* EuB6 in Pm-3m: r2SCANh K0 157 GPa; vs experimental value: bulk modulus 157 GPa (single crystal, 298 K, X-ray compression)